formula, symmetry, theory, result
Cs2BiSb2, Fmmm, r2SCAN+rVV10, absolute value of the nuclear quadrupole coupling constant of antimony 388 MHz; highest ν_NQR(Sb) 112 MHz
La2ZrIrP2O2, P-4m2, r²SCAN, absolute value of the nuclear quadrupole coupling constant of zirconium 42.5 MHz; highest ν_NQR(Zr) 12.8 MHz; EFG Vzz (P) 7.44 ×10²¹ V/m²; (Vxx − Vyy)/Vzz at the P site 0.50
ZnScAlS4, "Imma, No. 74", r²SCAN, absolute value of the nuclear quadrupole coupling constant of scandium 4.99 MHz; highest ν_NQR(Sc) 1.02 MHz; EFG Vzz (Al) -0.37 ×10²¹ V/m²; (Vxx − Vyy)/Vzz at the Al site 0.27; absolute value of the nuclear quadrupole coupling constant of aluminum 1.29 MHz; highest ν_NQR(Al) 0.383 MHz
Mg14NbGa, "Amm2, No. 38", r²SCAN, absolute value of the nuclear quadrupole coupling constant of gallium 31.0 MHz; highest ν_NQR(Ga) 15.5 MHz